crystal & symmetry & system & method & remark & result \\
\hline
CoPtCu & P3m1 & +3% biaxial strain in the (0001) plane & PET-OMat-S (machine-learned potential) & - & strain energy 25.06 meV per atom; average in-plane stress (tensile positive) 9.438 GPa \\
LuBa$_2$Cu$_3$O$_6$ & P4/mmm & +2.4% uniaxial strain along [001] & r2SCAN & - & strain energy 2.335 meV per atom; uniaxial tensile stress (negative in compression) 2.373 GPa \\
δ-GaSe & - & -1.2% biaxial strain in the (0001) plane & r2SCAN+D3(BJ)-ATM & - & strain energy 2.843 meV per atom; average in-plane stress (tensile positive) -1.568 GPa \\
PtTe$_2$ & P$\bar{3}$m1 & -1% biaxial strain in the (10-10) plane & MACE-MPA-0 (machine-learned potential) & - & strain energy 1.457 meV per atom; average in-plane stress (tensile positive) -0.912 GPa \\
anti-CdCl2-type Cs2O & R-3m & +1% biaxial strain in the (0001) plane & PET-OMat-S (machine-learned potential) & - & strain energy 0.510 meV per atom; average in-plane stress (tensile positive) 0.222 GPa \\
SbVC$_2$ & - & ultrathin sheet, +2.4% biaxial strain in its plane & PBE & - & strain energy 17.28 meV per atom; average in-plane stress (tensile positive) 4.855 N/m \\
ordered Cd$_{0.4}$Hg$_{0.4}$Zn$_{0.2}$Te & R3m & +0.75% biaxial strain in the (0001) plane & Stillinger-Weber (force field) & - & strain energy 0.932 meV per atom; average in-plane stress (tensile positive) 0.602 GPa \\
ordered Ge$_{0.5}$Si$_{2.5}$N$_4$ & R$\bar{3}$m & +2.4% biaxial strain in the (0001) plane, other dimensions held & GFN1-xTB (tight binding) & - & strain energy 18.41 meV per atom; average in-plane stress (tensile positive) 12.62 GPa \\
Ga$_3$AsSb$_2$ & P3m1 & +3% biaxial strain in the (0001) plane & CHGNet 0.3.0 (machine-learned potential) & - & strain energy 6.650 meV per atom; average in-plane stress (tensile positive) 1.238 GPa \\
ordered In$_{0.2}$Ga$_{0.8}$N & R3m & -3% biaxial strain in the (0001) plane & LDA & doubtful & strain energy 28.86 meV per atom \\
Fe3Co2Ni7 & P-4m2 & +1.2% biaxial strain in the (001) plane & SevenNet-0 (machine-learned potential) & - & strain energy 1.479 meV per atom; average in-plane stress (tensile positive) 1.757 GPa \\
InGaO$_3$ & Cm & +3% uniaxial strain along [001] & MACE-MPA-0 (machine-learned potential) & - & strain energy 3.529 meV per atom; uniaxial tensile stress (negative in compression) 3.263 GPa \\